Simulation summary

gaseous Ru(cod)(CO)3⁺ (doublet, cation of: tricarbonyl(1,5-cyclooctadiene)ruthenium) was studied in ωB97X-D3(BJ), where its highest Hirshfeld spin population on one carbonyl ligand equals 0.07. Within ωB97X-D3(BJ), gaseous Mo(CO)4(N2)⁺ (doublet, cation of: tetracarbonyl(dinitrogen)molybdenum) is found to have a highest Hirshfeld spin population on one carbonyl ligand of 0.09 and a Hirshfeld spin population on the dinitrogen ligand of 0.04. gaseous Mo(CO)4(PH3)⁺ (doublet, cation of: tetracarbonyl(phosphine)molybdenum) was studied in ωB97X-D3(BJ), where its highest Hirshfeld spin population on one carbonyl ligand equals 0.11 and its Hirshfeld spin population on the phosphine ligand equals 0.04. Within ωB97X-D3(BJ), gaseous Ru(CO)3(NMe3)⁺ (doublet, cation of: tricarbonyl(trimethylamine)ruthenium) is found to have a highest Hirshfeld spin population on one carbonyl ligand of 0.01 and a Hirshfeld spin population on the trimethylamine ligand of 0.02. gaseous Rh(CO)3(NO)⁻ (doublet, anion of: tricarbonyl(nitrosyl)rhodium) was studied in ωB97X-D3(BJ), where its highest Hirshfeld spin population on one carbonyl ligand equals 0.06 and its Hirshfeld spin population on the nitrosyl ligand equals 0.98.